First-principles data

crystal & symmetry & functional & remark & result \\
\hline
Li$_{3}$NdHo$_{2}$Se$_{6}$ & C2/m, No. 12 & r²SCAN & 4f levels left out & energy above hull 3 meV/atom; density 5.69 g/cm³ \\
Mg$_{2}$IrIn & P4/mmm, No. 123 & r²SCAN & - & field gradient Vzz (Mg) 1.05 ×10²¹ V/m²; field gradient's asymmetry (Mg) 0.00; quadrupole coupling size (Mg) 5.04 MHz; highest NQR line (Mg) 1.51 MHz; field gradient Vzz (In) 3.01 ×10²¹ V/m²; field gradient's asymmetry (In) 0.00 \\
LaPd$_{2}$Al$_{8}$ & C2/m, No. 12 & r²SCAN & metallic, and in good metals electrons carry most of the heat & bulk over shear modulus 1.67; longitudinal sound speed 6.18 km/s; transverse sound speed 3.57 km/s; mean sound speed 3.96 km/s; Debye temperature 451 K; minimum lattice thermal conductivity 1.1 W/(m K) \\
Y$_{3}$PdIn$_{3}$Ge$_{2}$ & P$\bar{6}$2m, No. 189 & r²SCAN & - & shear modulus 38.4 GPa; Young's modulus 99.5 GPa; Poisson ratio 0.30; density 7.16 g/cm³; hydrostatic bulk modulus 81.5 GPa; universal anisotropy index 1.0 \\